Calculated properties

LaRe2Si2 in Imma
functional: DFT-r2SCAN
density: 10.17 g/cm3
formation energy with respect to competing phases: -35 meV/atom
crystal binding energy relative to isolated atoms: 6.19 eV/atom
DOS at E_F: 0.31 per eV per atom
experiment: density 10.42 g/cm³ (single crystal, X-ray density, X-ray diffraction)

LiAlSe2 in Pna21
functional: DFT-r2SCAN
density: 3.42 g/cm3
formation energy with respect to competing phases: -101 meV/atom
crystal binding energy relative to isolated atoms: 3.82 eV/atom

CdI2-type MgI2
functional: r²SCAN+rVV10
density: 4.49 g/cm3
formation energy with respect to competing phases: -654 meV/atom
crystal binding energy relative to isolated atoms: 2.80 eV/atom
experiment: density 4.43 g/cm³ (298 K), cohesive energy 2.52 eV per atom (heats of formation)

BaMg4Si3 in P4/mmm
functional: DFT-r2SCAN
density: 2.89 g/cm3
formation energy with respect to competing phases: -10 meV/atom
DOS at E_F: 0.11 per eV per atom

zincblende GeSi in F-43m
functional: r²SCAN+rVV10
density: 3.95 g/cm3
formation energy with respect to competing phases: 13 meV/atom
crystal binding energy relative to isolated atoms: 4.43 eV/atom

CrP2Se6 in R3
functional: r²SCAN+rVV10
density: 4.47 g/cm3
formation energy with respect to competing phases: 22 meV/atom
crystal binding energy relative to isolated atoms: 3.29 eV/atom
DOS at E_F: 0.47 per eV per atom

Li2MgZnN2 in I-42d
functional: DFT-r2SCAN
density: 3.69 g/cm3
formation energy with respect to competing phases: 0 meV/atom
crystal binding energy relative to isolated atoms: 3.24 eV/atom

Hf3CuGa3 in C2/m
functional: DFT-r2SCAN
density: 11.03 g/cm3
formation energy with respect to competing phases: 22 meV/atom
crystal binding energy relative to isolated atoms: 5.02 eV/atom
DOS at E_F: 0.62 per eV per atom

Ag6AuIn in P-6m2
functional: DFT-r2SCAN
density: 11.18 g/cm3
formation energy with respect to competing phases: 21 meV/atom
crystal binding energy relative to isolated atoms: 2.93 eV/atom
DOS at E_F: 0.23 per eV per atom

Hf2GaSi in P2_1/m
functional: DFT-r2SCAN
density: 10.68 g/cm3
formation energy with respect to competing phases: -19 meV/atom
crystal binding energy relative to isolated atoms: 5.81 eV/atom
DOS at E_F: 0.38 per eV per atom

MnFeB in C2/m
functional: DFT-r2SCAN
density: 7.14 g/cm3
formation energy with respect to competing phases: 88 meV/atom
crystal binding energy relative to isolated atoms: 4.92 eV/atom
DOS at E_F: 0.39 per eV per atom

CsCl-type RhZn
functional: DFT-r2SCAN
density: 10.50 g/cm3
formation energy with respect to competing phases: -40 meV/atom
crystal binding energy relative to isolated atoms: 3.89 eV/atom
DOS at E_F: 0.47 per eV per atom